First-principles data

When Y2CuAl2 [C2/m] is calculated with r2SCAN, the shear modulus is 43.4 GPa, the Young's modulus is 109 GPa, the Poisson ratio is 0.26, the density is 4.52 g/cm³, the hydrostatic bulk modulus is 74.7 GPa and the universal anisotropy index is 0.17.

We ran r2SCAN+rVV10 on monoclinic C13H9BF2N2S [No. 9] and found that its shear modulus is 5.4 GPa, its Young's modulus is 13.8 GPa, its Poisson ratio is 0.29, its density is 1.59 g/cm³, its hydrostatic bulk modulus is 10.5 GPa and its universal anisotropy index is 1.3.

When orthorhombic Ag2CdGeS4 [No. 31] is calculated with r2SCAN, the shear modulus is 15.7 GPa, the Young's modulus is 43.3 GPa, the Poisson ratio is 0.38, the density is 4.78 g/cm³, the hydrostatic bulk modulus is 58.4 GPa and the universal anisotropy index is 0.33. Experimentally, it has a density of 4.8334 g/cm³ (orthorhombic, Pmn2_1, X-ray density).

When Mg3Rh3Bi [R-3m] is calculated with r2SCAN, the shear modulus is 48.9 GPa, the Young's modulus is 128 GPa, the Poisson ratio is 0.31, the density is 7.92 g/cm³, the hydrostatic bulk modulus is 110 GPa and the universal anisotropy index is 0.32.

When monoclinic Cu2Se2TeZr [No. 12] is calculated with r2SCAN, the shear modulus is 26.2 GPa, the Young's modulus is 67.9 GPa, the Poisson ratio is 0.29, the density is 6.27 g/cm³, the hydrostatic bulk modulus is 53.4 GPa and the universal anisotropy index is 0.51.

When rhombohedral BiFeMg2O6 [No. 146] is calculated with r2SCAN+U, the shear modulus is 85.0 GPa, the Young's modulus is 217 GPa, the Poisson ratio is 0.27, the density is 6.11 g/cm³, the hydrostatic bulk modulus is 160 GPa and the universal anisotropy index is 0.05.

We ran r2SCAN on MgZn2-type Re2Sm and found that its shear modulus is 31.7 GPa, its Young's modulus is 90.4 GPa, its Poisson ratio is 0.43, its density is 15.2 g/cm³, its hydrostatic bulk modulus is 203 GPa and its universal anisotropy index is 1.2.

When monoclinic CGa2Mn2Sc2 [No. 12] is calculated with r2SCAN, the shear modulus is 67.3 GPa, the Young's modulus is 162 GPa, the Poisson ratio is 0.21, the density is 5.35 g/cm³, the hydrostatic bulk modulus is 91.6 GPa and the universal anisotropy index is 0.42.